Computed values

ωB97X-D3(BJ) gives gaseous Ni(EtCp)2 (name: bis(ethylcyclopentadienyl)nickel) a Hirshfeld charge on the Ni atom of 0.22 e, a Hirshfeld charge on each ethylcyclopentadienyl ligand of -0.11 e, a Hirshfeld spin population on the Ni atom of 1.33 and a Hirshfeld spin population on each ethylcyclopentadienyl ligand of 0.34.